At the MACE-MPA-0+D3(BJ) (machine-learned potential) level, Mg2SiGeO6 (R3) (+1.5% biaxial strain in the (0001) plane, other dimensions held) shows an energy relative to the unstrained cell of 6.653 meV/atom and a mean in-plane stress, positive in tension of 7.395 GPa.
According to PBEsol, Sc2HfO5 (Cmc21) (-3.6% uniaxial strain along [100]) has an energy relative to the unstrained cell of 11.35 meV/atom and a uniaxial stress, positive in tension of -7.363 GPa.
At the SevenNet-l3i5 (machine-learned potential) level, TiTa2Nb2N5 (C2/m, no. 12) (biaxially strained by -1% in the (001) plane) shows an energy relative to the unstrained cell of 3.012 meV/atom and a mean in-plane stress, positive in tension of -4.603 GPa.
At the PBEsol level, CdZn3S3Se (Pm, no. 6) (biaxially strained by +0.5% in the (001) plane) shows an energy relative to the unstrained cell of 0.291 meV/atom and a mean in-plane stress, positive in tension of 0.572 GPa.
At the PBEsol level, Ni2GeSi (P21/m, no. 11) (uniaxially strained by -2.4% along [100]) (remark: doubtful) shows an energy relative to the unstrained cell of 3.923 meV/atom.
According to PBE, GeSiO4 (C2221) (-1% uniaxial strain along [001]) has an energy relative to the unstrained cell of 0.365 meV/atom and a uniaxial stress, positive in tension of -0.444 GPa.
According to PET-OMAD-S (machine-learned potential), γ-TiCu (P4/nmm, no. 129) (biaxially strained by +0.75% in the (001) plane) has an energy relative to the unstrained cell of 0.994 meV/atom and a mean in-plane stress, positive in tension of 1.545 GPa.
At the PET-OMat-S (machine-learned potential) level, β-germanium nitride (biaxially strained by +2% in the (0001) plane) shows an energy relative to the unstrained cell of 11.99 meV/atom and a mean in-plane stress, positive in tension of 7.340 GPa.
According to PET-OMat-S (machine-learned potential), a sheet of Hf2Sn2TeS3Se4 (+2% biaxial strain in its plane) has an energy relative to the unstrained cell of 5.487 meV/atom and a mean in-plane stress, positive in tension of 0.995 N/m.
At the SevenNet-l3i5+D3(BJ) (machine-learned potential) level, SnSiGeAs4 (P2) (-1.5% biaxial strain in the (001) plane, other dimensions held) shows an energy relative to the unstrained cell of 4.029 meV/atom and a mean in-plane stress, positive in tension of -1.850 GPa.
According to PET-OMAD-S (machine-learned potential), ScRuP (P-62m, no. 189) (biaxially strained by -2% in the (0001) plane) has an energy relative to the unstrained cell of 11.15 meV/atom and a mean in-plane stress, positive in tension of -6.369 GPa.
At the PBEsol level, rutile magnesium fluoride ((001) in-plane biaxial strain of +1%, no out-of-plane cell relaxation) shows an energy relative to the unstrained cell of 0.940 meV/atom and a mean in-plane stress, positive in tension of 2.165 GPa.
At the PET-OMat-S (machine-learned potential) level, Zr2VRu3Si3 (Amm2) (+1.8% shear strain between [100] and [010]) shows an energy relative to the unstrained cell of 1.773 meV/atom and a shear stress of 2.057 GPa.
According to r2SCAN+rVV10, TaWMo2Se8 (Cm, no. 8) (under uniaxial strain of +2.25% in the [010] direction, other dimensions fixed) has an energy relative to the unstrained cell of 5.550 meV/atom and a uniaxial stress, positive in tension of 3.778 GPa.
According to revPBE, Si2GeSn (P-4m2, no. 115) (biaxially strained by +2% in the (001) plane) has an energy relative to the unstrained cell of 6.736 meV/atom and a mean in-plane stress, positive in tension of 1.987 GPa.
At the PET-MAD-S 1.6 (machine-learned potential) level, BaTiO3 (Amm2) (-1.2% biaxial strain in the (001) plane) shows an energy relative to the unstrained cell of 3.934 meV/atom and a mean in-plane stress, positive in tension of -4.152 GPa.